Task: estimate the hybrid DFT (HSE06) result for the C-H pair (C<sub>Al</sub>–H<sub>i</sub>) in sapphire (aluminum oxide) (remark: C_Al–H_i(+2) may not be converged).
Answer: binding energy (positive if they attract) (Fermi level at the valence band's top) 0.32 eV

Q: What does PBE0 give for the Ga-Y pair (Ga<sub>Hf</sub>–Y<sub>Hf</sub>) in monoclinic ordered Hf<sub>0.5</sub>Zr<sub>0.5</sub>O<sub>2</sub> [Pc, no. 7] (chemically ordered alloy) (remark: the host may rearrange around Ga_Hf–Y_Hf(+2); the host may rearrange around Ga_Hf(+1); the host may rearrange around Y_Hf(+1))?
A: The binding energy (positive if they attract) (Ga_Hf(+1) + Y_Hf(+1) → Ga_Hf–Y_Hf(+2)) is 0.96 eV.

Q: What does PBE0 give for the Al-vacancy pair (Al<sub>Zn</sub>–V<sub>Ga</sub>) in monoclinic IGZO (InGaZnO<sub>4</sub>) [P2/m, no. 10] (chemically ordered alloy) (remark: Al_Zn–v_Ga(-2) can rearrange into a lower defect; Al_Zn–v_Ga can rearrange into a lower defect; v_Ga can rearrange into a lower defect)?
A: The binding energy (positive if they attract) (Al_Zn(+1) + v_Ga(-3) → Al_Zn–v_Ga(-2)) is 1.41 eV.

Q: What does hybrid DFT (HSE06) give for the P-H pair (P<sub>Si</sub>–H<sub>i</sub>) in 4H-silicon carbide [P6<sub>3</sub>mc, no. 186]?
A: The binding energy (positive if they attract) (Fermi level at the valence band's top) is -0.40 eV, the binding energy (positive if they attract) (Fermi level at mid-gap) is 0.05 eV, the binding energy (positive if they attract) (Fermi level at the conduction band's bottom) is 0.45 eV and the binding energy (positive if they attract) (between neutral defects) is 2.39 eV.

Task: estimate the hybrid DFT (HSE06) result for the As-Cu pair (As<sub>Ga</sub>–Cu<sub>Ga</sub>) in cubic gallium arsenide.
Answer: binding energy (positive if they attract) (As_Ga(+2) + Cu_Ga(-1) → As_Ga–Cu_Ga(+1)) 0.78 eV, binding energy (positive if they attract) (As_Ga(+1) + Cu_Ga(-1) → As_Ga–Cu_Ga(0)) 1.22 eV and binding energy (positive if they attract) (As_Ga(+1) + Cu_Ga(-2) → As_Ga–Cu_Ga(-1)) 0.67 eV

Q: What does hybrid DFT (HSE06) give for the P-H pair (P<sub>Si</sub>–H<sub>i</sub>) in zinc-blende Si<sub>0.5</sub>Ge<sub>0.5</sub> (chemically ordered alloy) (remark: P_Si–H_i(+2) can rearrange into a lower defect; P_Si(+1) can rearrange into a lower defect)?
A: The binding energy (positive if they attract) (Fermi level at the valence band's top) is -0.34 eV.

Q: What does hybrid DFT (HSE06) give for Al on Ge's site next to Y on Ge's site in α-quartz GeO2 [P3121] (remark: Al_Ge–Y_Ge can rearrange into a lower defect; Y_Ge can rearrange into a lower defect)?
A: The binding energy (positive if they attract) (Fermi level at mid-gap) is -0.46 eV, the binding energy (positive if they attract) (Fermi level at the conduction band's bottom) is -0.84 eV and the binding energy (positive if they attract) (between neutral defects) is 1.81 eV.

Task: estimate the DFT (r2SCAN) result for Ca on La's site next to a vacancy of La in rhombohedral LaAlO3 [R-3c] (remark: Ca_La–v_La(-4) may not be converged).
Answer: binding energy (positive if they attract) (Ca_La(-1) + v_La(-3) → Ca_La–v_La(-4)) -0.43 eV

Task: estimate the hybrid DFT (HSE06) result for the C-vacancy pair (C<sub>N</sub>–V<sub>Al</sub>) in wurtzite aluminum nitride [P6<sub>3</sub>mc, no. 186] (remark: C_N–v_Al can rearrange into a lower defect; v_Al can rearrange into a lower defect).
Answer: binding energy (positive if they attract) (C_N(-1) + v_Al(-1) → C_N–v_Al(-2)) 0.64 eV and binding energy (positive if they attract) (C_N(-1) + v_Al(-2) → C_N–v_Al(-3)) -0.13 eV

Q: What does PBE0 give for the Ga-S pair (Ga<sub>Zn</sub>–S<sub>O</sub>) in wurtzite zinc oxide [P6<sub>3</sub>mc, no. 186]?
A: The binding energy (positive if they attract) (Ga_Zn(+1) + S_O(0) → Ga_Zn–S_O(+1)) is -0.18 eV.

Q: What does hybrid DFT (HSE06) give for the C-Ca pair (C<sub>O</sub>–Ca<sub>Hf</sub>) in monoclinic hafnia [P2<sub>1</sub>/c, no. 14] (remark: the host may rearrange around C_O–Ca_Hf(+1))?
A: The binding energy (positive if they attract) (C_O(+3) + Ca_Hf(-2) → C_O–Ca_Hf(+1)) is 2.16 eV.

Task: estimate the hybrid DFT (HSE06) result for the N-Nb pair (N<sub>Se</sub>–Nb<sub>W</sub>) in 2H-tungsten diselenide [P6<sub>3</sub>/mmc, no. 194].
Answer: binding energy (positive if they attract) (Fermi level at the valence band's top) 0.35 eV, binding energy (positive if they attract) (Fermi level at mid-gap) -0.38 eV, binding energy (positive if they attract) (Fermi level at the conduction band's bottom) -0.50 eV and binding energy (positive if they attract) (between neutral defects) 0.35 eV